r2SCAN+rVV10 predicts that tetragonal Tl2PtTiSe4 (I4/mcm) has a DOS effective mass of electrons mde of 0.996 m₀, a smallest principal value of the conduction-band effective mass tensor of 0.147 m₀, an electron effective mass in the heaviest direction of 0.695 m₀, an energy of the next band above the CBM at the same k-point, relative to the CBM of 0.35 eV, a valence-band DOS effective mass of 1.105 m₀ and a smallest principal effective mass of holes of 0.404 m₀.
r2SCAN+rVV10 gives defect chalcopyrite ZnGa2Te4 (I-4) a DOS effective mass of electrons mde of 0.40 m₀, a smallest principal value of the conduction-band effective mass tensor of 0.33 m₀, an electron effective mass in the heaviest direction of 0.45 m₀, an energy of the next band above the CBM at the same k-point, relative to the CBM of 0.07 eV, a valence-band DOS effective mass of 1.28 m₀ and a smallest principal effective mass of holes of 0.48 m₀.